{"formula": "orthorhombic GeS", "xc": "r2SCAN+D4", "highest directional κL at room temperature (r2SCAN+vdW) [W m-1 K-1]": 10.8}
{"formula": "InGa3O6", "sg": "Cm", "xc": "DD-r2SCANH with spin-orbit coupling", "bandgap difference (lowest direct − fundamental, DD-r2SCANH) [eV]": 0.06}
{"formula": "Sr3Ni4In4", "sg": "I-43m", "xc": "PBEsol", "crystallographic density Dx [g/cm³]": 6.57, "energy relative to competing phases [meV atom⁻¹]": 3, "DOS at the Fermi level [per eV per atom]": 0.64}
{"formula": "CdNpO4", "sg": "Cmmm", "xc": "r²SCAN", "compression modulus [GPa]": 133}
{"formula": "Mg2HgTe3", "sg": "Imm2", "case": "temperature: 300", "xc": "Boltzmann equation in r2SCAN+rVV10", "r2SCAN BTE lattice thermal conductivity at room temperature, averaged over x, y and z [W m-1 K-1]": 1.70, "worst-direction phonon thermal conductivity kph at room temperature (Boltzmann transport, r2SCAN) [W m-1 K-1]": 1.42, "ratio of largest to smallest principal lattice thermal conductivity at room temperature from the phonon Boltzmann equation at the r²SCAN level": 1.48, "average phonon linewidth-to-frequency ratio at room temperature from the Boltzmann transport equation with r2SCAN [%]": 2.93, "off-diagonal share of the lattice thermal conductivity at room temperature from r2SCAN Boltzmann transport [%]": 4.24}
{"formula": "CaV2O6", "sg": "Pbcn", "xc": "strained cells' levels (r2SCAN, without spin-orbit coupling)", "electron deformation potential [eV]": 1.0}
{"formula": "Co7Ni3", "sg": "Amm2", "xc": "PBEsol", "largest site-resolved magnetic moment [μB]": 1.71, "saturation magnetic polarisation Js [T]": 1.50, "spin polarization ratio at the Fermi energy (absolute value) [%]": 71, "FM stabilisation energy against the most favourable competing order [meV per magnetic atom]": 45}
{"formula": "Mg2VN3", "sg": "Cmc21", "xc": "DD-RSH-CAM", "theoretical smallest vertical gap relative to the band gap Eg, both from DD-RSH-CAM [eV]": 0.39}